Simulation summary

Within DFT-PBEsol, rhombohedral Hf2MnFe3 (space group #166) is found to have a formation energy of -0.34 eV per atom.

cubic TaCo (space group #221) was studied in mBEEF (remark: not the ground state), where its magnetic moment equals 0.92 μB per atom.

Within DFT (LDA), Hf4AuHgC2 (space group P-6m2) (remark: doubtful: it includes the strain energy of another functional's geometry) is found to have a formation energy of -0.73 eV per atom.

Within DFT-PBEsol, TiCu3Al8 (space group C222) (at 3 GPa) is found to have a density of states within about 0.4 eV of the Fermi level of 0.405 states/eV per atom.

Experimentally, PbO2 (P42/mnm) has a density of 9.3 g/cm³ (specific gravity). Within DFT-r2SCAN, tetragonal lead dioxide (space group #141) is found to have a density of 8.219 g/cm³, a mean distance to the nearest neighbour of 2.177 Å, a lattice constant a of 4.236 Å, a lattice constant c of 10.77 Å and a shortest distance from Pb to another atom of 2.177 Å.

hexagonal Na6CrS4 (space group #186) (FM ordering) was studied in DFT-PBEsol, where its density of states within about 0.4 eV of the Fermi level equals 0.350 states/eV per atom, its spin polarisation near the Fermi level equals 99.95 % and its largest spin moment on one atom equals 3.039 μB.

Within DFT-PBEsol, rhombohedral RbErS2 (space group #166) (uniaxial ε_[1-100] = +2%, ε_⊥ = 0) is found to have a largest spin moment on one atom of 2.747 μB, an energy relative to the unstrained cell of -28.05 meV/atom and a uniaxial stress, positive in tension of 1.680 GPa.

cubic In2Ge (space group #225) was studied in DFT-r2SCAN, where its density equals 6.303 g/cm³, its mean distance to the nearest neighbour equals 2.957 Å, its lattice constant a equals 6.829 Å and its mean distance from the Ge site to its 8 nearest neighbours equals 2.957 Å.

A sheet of HfSn2Te6 was studied in DFT (LDA) (remark: doubtful: it includes the strain energy of another functional's geometry), where its formation energy equals -0.21 eV per atom.

In the lab, unstrained BP (zincblende, F-43m) shows an electron mass of 0.67 m_e (300 K). Within rSCAN, wurtzite BP (space group P63mc) (+4.5% shear strain between [1-100] and [11-20]) is found to have an electron effective mass of 0.31 electron masses.

Within DFT-r2SCAN, monoclinic MnTiVO4 (space group #8) is found to have a spin polarisation near the Fermi level of -18.20 % and a largest spin moment on one atom of 4.359 μB.

rhombohedral TiSeHBr (space group #160) (with the lattice vectors of HfSeHBr) was studied in PBEsol+DMFT, where its calculated band gap equals 0.91 eV.

monoclinic Ga2Al3AsSb4 (space group #8) (ε_[010] = -1%, uniaxial) was studied in mBJ, where its hole mass (harmonic mean over directions) equals 0.199 m_e.

monoclinic HgSiSe (space group #11) was studied in DFT-PBEsol, where its density equals 7.745 g/cm³, its mean distance to the nearest neighbour equals 2.565 Å, its lattice constant a equals 3.790 Å, its lattice constant b equals 3.790 Å, its lattice constant c equals 9.183 Å and its β of the conventional cell equals 90.03 °.

monoclinic Mg3WN4 (space group #12) was studied in DFT-r2SCAN, where its calculated band gap equals 2.20 eV.

AgCuNiSn (space group Pmmm) (on the lattice of AgCuPdSn) was studied in vdW-DF2, where its magnetic moment equals 0.00 μB per atom.